First-principles data

vdW-DF2 gives SiHMe3 adsorbed on TiN(111), with a full layer of O in the places of the next N, and H on one O in three (intact molecule, surface coverage 1.08 nm^-2) (remark: not checked against measurements; an idealized termination) an adsorbate binding energy E_b (more negative = stronger binding) of -0.47 eV. BEEF-vdW on rev-vdW-DF2 geometries predicts that an ordered monolayer of the carboxylic acid C9H18O2 (R-COOH → RCOO* + ½ H2, R = octyl) on bare Au(111) (5.49 molecules per nm², 2 per cell) (remark: not checked against measurements; without the herringbone reconstruction) has a reaction energy per molecule relative to the uncoated surface and gas-phase molecules (negative = favorable) of 0.24 eV and a φ (uncoated substrate) of 5.37 eV. HISS + transition-state theory with a kT/h prefactor gives a Si dangling bond (backed by three Si, a centre of the Pb family) near the interface of SiO2 on a Si(001) substrate (model #3) (0.9 Å into the Si from interface 1, total charge 0, reaction: Si• + H2 → Si-H + H) (remark: one path at one site in one model; the released atom ends up bonded, not free; the same calculation in HSE06 missed its lab check) a decadic logarithm of the forward rate constant in 1/s, corrected for zero-point energy, at 125 °C of 1.1, a decadic logarithm of the forward rate constant in 1/s, corrected for zero-point energy, at 400 °C of 6.1, a log10 of the reverse-reaction rate per second with zero-point vibrational energy correction, 125 °C of 8.5 and a log10 of the reverse-reaction rate per second with zero-point vibrational energy correction, 400 °C of 10.6. r²SCAN predicts that wurtzite GaN with B on 8.33% of the cation sites ((0001) film at -1% biaxial strain, one quasi-random Ga44B4N48 cell, uniform polarization reversal through the layered hexagonal structure) (remark: the same calculation in r2SCAN+rVV10 missed its lab check; real films switch at far lower fields) has an intrinsic coercive field from the maximum slope of the switching path, forward of 40.1 MV/cm and an intrinsic coercive field from the maximum slope of the switching path, backward of 40.7 MV/cm. rev-vdW-DF2 gives WF6 adsorbed on the clean NiAl(110) surface (coverage 1.08 per nm², reacted: split into WF5 (on Al and Ni) and F (on Al), 1 W-F bond opened) (remark: the same calculation in r2SCAN+rVV10 missed its lab check; other products may be lower) a reactive adsorption energy relative to the gas-phase molecule (negative = exothermic) of -1.57 eV. ωB97X-D3(BJ) gives gaseous Ga(O)H⁻ (doublet, anion of: hydridooxogallium) a harmonic wave number ν̃ of vibration 1 of 3 in order of increasing energy of 513 cm^-1, a harmonic wave number ν̃ of vibration 2 of 3 in order of increasing energy of 810 cm^-1 and a harmonic wave number ν̃ of vibration 3 of 3 in order of increasing energy of 1499 cm^-1. r2SCAN with HSE06 band edges gives an interstitial zinc atom in t-ZrO2 (remark: a lower state may be missing; the host's gap may be too narrow) an ε(+2/0) − E_v of 4.93 eV and an E_c − ε(+2/0) of 0.78 eV. PBEsol (partly with r2SCAN force constants) + T-matrix and Boltzmann transport gives oxygen on the arsenic site in cubic BAs (off-centre O configuration, q = +1, n_def = 1 × 10^20 cm^-3, phonon–electron scattering omitted) (remark: the same calculation in r2SCAN missed its lab check on dopants that give free carriers; from a small supercell, whose images affect the defect strongly) a mean defect-induced phonon scattering rate at 1.5 THz of 1.7 ns⁻¹, a mean defect-induced phonon scattering rate at 2 THz of 5.6 ns⁻¹, a mean defect-induced phonon scattering rate at 3 THz of 36 ns⁻¹, a mean defect-induced phonon scattering rate at 4 THz of 110 ns⁻¹, a mean defect-induced phonon scattering rate at 6 THz of 110 ns⁻¹ and a mean defect-induced phonon scattering rate at 8 THz of 97 ns⁻¹. HSE06-D3(BJ)//r2SCAN+rVV10 predicts that bis(cyclopentadienyl)ruthenium adsorbed on a full inhibitor layer of butylphosphonic acid (bound by BuPO3H2 + OH* → PC4H10O3* + H2O; 0.7 per nm²) on methyl-terminated amorphous SiO2 with residual OH (2.8 Si-CH3 and 1.4 OH per nm²), a model of SiOCH (simulation cell cross-section 1.45 nm²) (remark: not checked against measurements; one patch of a glass that a learned potential made; the slab may have a lower form) has an energy of molecular adsorption, with negative values meaning bound of -0.85 eV. PBE0-D3(BJ)//ωB97X-D3(BJ) gives the gas-phase dissociative electron attachment e⁻ + InEt2Cl → InEtCl + C2H5⁻ (remark: not checked against measurements) a minimum energy thermochemically required for the reaction at 0 K of 2.63 eV. LC-ωPBE-D3(BJ)/SMD//B3LYP-D4 predicts that the aqueous cleavage of the Si-N bond of Si(NHSiH3)2(NH2)-NHSiH3 (a cluster model of silicon nitride) by water (3 further explicit waters, in pure water, associative path) (remark: this method missed its lab check; ωB97M-V's Si-N barriers are far below those from measured etch rates) has an activation free energy at 25 °C (largest rise from the reactants or any earlier minimum) of 83.1 kJ mol⁻¹ and a log10 k (Eyring, per bond, k in s⁻¹, 25 °C, pure water) of -1.8. ωB97M-V/C-PCM//B3LYP-D4 predicts that H3PO4-mediated Si–N bond hydrolysis in Si(CH3)2(NH2)–NHSiH3 (SiCN cluster model) in water (1 M etchant, 3 more waters treated explicitly, associative channel) (remark: this method missed its lab check; ωB97M-V's Si-N barriers are far below those from measured etch rates) has an activation free energy at 25 °C (largest rise from the reactants or any earlier minimum) of 49.7 kJ mol⁻¹ and a per-bond log10 TST rate (rate in s⁻¹) for 1 M etchant at T = 25 °C of 4.1. LAK on r2SCAN geometries predicts that an In atom (bonded to 5 O; to 6 O without the defect; 2.27 Å from the defect) at an O vacancy (charge 0; the missing O was bonded to 3 In and 1 Ga; nearest metals Ga at 1.5 Å, In at 1.8 Å, In at 2.3 Å, In at 2.8 Å and In at 3.8 Å) in a-InGaZnO (In:Ga:Zn = 4:1:1) (remark: such values missed their lab check, which had only other elements; a learned potential made the glass) has a ¹¹⁵In quadrupolar coupling constant C_Q of -109 MHz. PBE0-D3(BJ)//ωB97X-D3(BJ) predicts that the gas-phase ionizing electron–InCl2(OCH2CF3) collision yielding InCl2 + OCH2CF3⁺ + 2e (fragment ion rearranged) (remark: not checked against measurements) has a minimum energy thermochemically required for the reaction at 0 K of 10.84 eV. B3LYP-D4/C-PCM predicts that the intermediate in the aqueous cleavage of the Si-O bond of Si(OH)3-OTi(OH)3 (a cluster model of a silicate of Ti) by water (3 further explicit waters, in pure water, associative path; at this point: adduct) has an interatomic distance r(Si-O) for the bond to the departing group of 1.783 Å. r2SCAN+rVV10//rev-vdW-DF2 predicts that the reaction CHCO* → CCO* + H* on Cu(111) (remark: the same calculation in rev-vdW-DF2 missed its lab check) has a forward activation barrier from the adsorbed reactant of 0.87 eV. B2GP-PLYP-D3(BJ)//ωB97X-D3(BJ) gives gaseous LaF (name: lanthanum monofluoride) an E(triplet) − E(singlet) of 0.16 eV. r2SCAN+rVV10 gives the reaction O-H* + HfCl4 → O-HfCl3* + HCl at a full inhibitor layer of ethanol (bound by EtOH + OH* → C2H5O* + H2O; 5.6 per nm²), less one molecule per cell, on Cu2O(100) slab with 5.6 bridge-bonded OH per nm² (native Cu oxide model) (simulation cell cross-section 1.43 nm²) (remark: not checked against measurements) a transition-state energy referenced to the reactants at infinite separation of -0.15 eV, an E_a from the adsorbed state of 0.87 eV, an E_TS(inhibited) − E_TS(uninhibited), each at its best site of 0.78 eV, a final-state energy with products adsorbed, relative to reactants at infinite separation of -0.43 eV and an E(separated products) − E(separated reactants) of -0.21 eV. HSE06 ΔSCF on r2SCAN geometries predicts that an O atom (neighbours Zn at 2.01 Å (which has 4 O), Zn at 2.05 Å (4 O), In at 2.18 Å (6 O), In at 2.19 Å (6 O)) in indium zinc oxide (amorphous, 1 In per 1 Zn) (melt-quench model no. 1, without defects) (remark: not checked against measurements; a learned potential made the glass) has an O 1s BE shift vs. mean O BE of the defect-free film of -0.26 eV. r2SCAN+rVV10 gives NbOI2-structured monolayer NbOBr2 (at +4% biaxial strain, in a form with the cell's two metals shifted opposite ways, on the polar form's lattice) (remark: not checked against measurements) a ΔE relative to the polar phase of 19.77 meV per 8-atom cell. spin-polarized r2SCAN+rVV10 on geometries relaxed without spin predicts that a wurtzite ZnO(0001) thin-film capacitor with its top and bottom Rh(111) electrodes shorted together (8-cation-layer film, fcc Rh electrodes strained to the film's lattice, monodomain, sharp interfaces) (remark: the same calculation in HSE06 missed its lab check; carriers spilled into the film in r2SCAN+rVV10, so barriers and fields reflect a pinned band edge, not the interface) has a Schottky barrier for electrons Φ_Bn (P away from the contact) of -0.35 eV, an electron Schottky barrier height with polarization pointing toward the interface of 0.35 eV, a hole barrier Φ_h at the interface with negative bound polarization charge of 1.54 eV and a p-type Schottky barrier with polarisation pointing towards the interface of 0.84 eV. r2SCAN+rVV10 gives wurtzite AlN with Er on 50% of the cation sites (stress-free, one quasi-random Al24Er24N48 cell) an effective CN of Al of 3.9, a mean bond length of aluminum atoms of 1.922 Å, an effective CN of Er of 4.1, a mean bond length of erbium atoms of 2.236 Å, an effective CN of N of 3.4 and a mean bond length of nitrogen atoms of 2.018 Å. harmonic transition-state theory on RPBE//rev-vdW-DF2 gives CHCCHO* dissociation into HCO* and CHC* on Co(0001) a log₁₀ of the forward rate constant k_f (s⁻¹) at 200 °C of 5.3, a log₁₀ of the forward rate constant k_f (s⁻¹) at 300 °C of 6.7, a log₁₀ of the forward rate constant k_f (s⁻¹) at 400 °C of 7.7, a log₁₀(k_−1/s⁻¹), reverse step, per site with θ = 1 for each reacting adsorbate, T = 300 °C of 9.1 and a log10 of the reactive sticking coefficient at 300 °C of 0.0. PBE0-D3(BJ) on r2SCAN+rVV10 geometries gives the reaction Si-N + HF → Si-F + H-N of one molecule with one Si-N bond in a-SiCN:H with 39 at.% H (modeled as Si36N22C28H54) (one site chosen for a low-lying TS, bond length 1.76 Å, attacked Si neighbors: 1 H + 1 N + 2 C, leaving N neighbors: 3 Si, angles to the bond: 106°, 117°) (remark: the glass is a bond-switching model; the highest of 2 saddles) a calculated zone-center band gap of the transition-state supercell of 5.55 eV.